Computed values

Compound, System, Theory, Remark, C_Q(⁷¹Ga) [MHz]
amorphous InGaZnO4 (a-InGaZnO4), "Ga atom (bonded to 4 O at 1.83 to 1.93 Å), defect-free, quenched sample 6", r²SCAN with semicore states, such values missed their lab check; a learned potential made the glass, 19.0